Simulation summary

| Crystal | Space group | Case | Theory | Density of states within about 0.4 eV of the Fermi level [states/eV per atom] |
|---|---|---|---|---|
| SnCuBa | P6$_3$/mmc | Au$_{\mathrm{Cu}}$, sublattice concentration 1/8 | BEEF-vdW | 0.714 |